Calculations on the gas-phase dissociative electron attachment e⁻ + StBu → (CH3)2CS⁻ + CH3 (parent molecule: tert-butanethiyl radical) with r2SCAN-D4//ωB97X-D3(BJ) (remark: not checked against measurements) yield a reaction threshold energy from thermochemistry at 0 K of 0.78 eV.
With r2SCAN-D4//ωB97X-D3(BJ), we obtain for dissociative electron attachment to gas-phase TaO2 yielding TaO⁻ + O (remark: not checked against measurements) a reaction threshold energy from thermochemistry at 0 K of 6.24 eV.
Calculations on the gas-phase dissociative electron attachment e⁻ + GeMe3(NEt2) → GeMe3⁻ + NEt2 with PBE0-D3(BJ)//ωB97X-D3(BJ) (remark: not checked against measurements) yield a reaction threshold energy from thermochemistry at 0 K of 1.92 eV.
Calculations on dissociative electron attachment to gas-phase C6F6 yielding C6F5⁻ + F (parent molecule: hexafluorobenzene) with r2SCAN-D4//ωB97X-D3(BJ) (remark: not checked against measurements) yield a reaction threshold energy from thermochemistry at 0 K of 2.11 eV.
Calculations on the gas-phase ion-pair formation e⁻ + GaEtCl → GaEt⁺ + Cl⁻ + e⁻ with B2GP-PLYP-D3(BJ)//ωB97X-D3(BJ) (remark: not checked against measurements) yield a reaction threshold energy from thermochemistry at 0 K of 6.85 eV.
With PBE0-D3(BJ)//ωB97X-D3(BJ), we obtain for the gas-phase ion-pair formation e⁻ + Ge(NMe2)2 → Ge(NMe2)⁺ + NMe2⁻ + e⁻ (remark: not checked against measurements) a reaction threshold energy from thermochemistry at 0 K of 8.87 eV.
Calculations on the gas-phase dissociative electron attachment e⁻ + Si(OtBu) → Si + OtBu⁻ with CCSD(T)//ωB97X-D3(BJ) (remark: not checked against measurements) yield a reaction threshold energy from thermochemistry at 0 K of 2.74 eV.
With ωB97M-V//ωB97X-D3(BJ), we obtain for the gas-phase dissociative electron attachment e⁻ + HfCpH2 → HfCpH + H⁻ (remark: not checked against measurements; a ground state's spin is unsure; spin-contaminated; a structure keeps a stray imaginary mode) a reaction threshold energy from thermochemistry at 0 K of 2.34 eV.
Calculations on the reaction HfCl3I(g) + e⁻ → HfCl3⁺(g) + I(g) + 2e⁻ with CCSD(T)//ωB97X-D3(BJ) (remark: not checked against measurements) yield a reaction threshold energy from thermochemistry at 0 K of 11.45 eV.
Calculations on the gas-phase dissociative ionization e⁻ + MoCp2Cl2 → MoCp2Cl⁺ + Cl + 2 e⁻ with PBE0-D3(BJ)//ωB97X-D3(BJ) (remark: not checked against measurements; a ground state's spin is unsure) yield a reaction threshold energy from thermochemistry at 0 K of 9.12 eV.
With PBE0-D3(BJ)//ωB97X-D3(BJ), we obtain for the gas-phase dissociative ionization e⁻ + AlMe(SMe) → AlMe⁺ + SMe + 2 e⁻ (remark: not checked against measurements) a reaction threshold energy from thermochemistry at 0 K of 10.09 eV.
Calculations on the gas-phase dissociative ionization e⁻ + SiF2(NEtMe) → SiF2 + NEtMe⁺ (rearranged) + 2 e⁻ with B2GP-PLYP-D3(BJ)//ωB97X-D3(BJ) (remark: not checked against measurements) yield a reaction threshold energy from thermochemistry at 0 K of 7.25 eV.
Calculations on the gas-phase dissociative electron attachment e⁻ + ZnH(tBu) → Zn(tBu) + H⁻ with ωB97M-V//ωB97X-D3(BJ) (remark: not checked against measurements) yield a reaction threshold energy from thermochemistry at 0 K of 2.45 eV.
With r2SCAN-D4//ωB97X-D3(BJ), we obtain for the gas-phase dissociative electron attachment e⁻ + AlH3(PMe3) → AlH2(PMe3) + H⁻ (remark: not checked against measurements) a reaction threshold energy from thermochemistry at 0 K of 2.72 eV.
Calculations on dissociative electron attachment to gas-phase HfFCl yielding F⁻ and HfCl with r2SCAN-D4//ωB97X-D3(BJ) (remark: not checked against measurements) yield a reaction threshold energy from thermochemistry at 0 K of 3.70 eV.
Calculations on the gas-phase dissociative ionization e⁻ + Zn(iPr)2 → Zn(iPr)⁺ + iPr + 2 e⁻ with B2GP-PLYP-D3(BJ)//ωB97X-D3(BJ) (remark: not checked against measurements) yield a reaction threshold energy from thermochemistry at 0 K of 9.17 eV.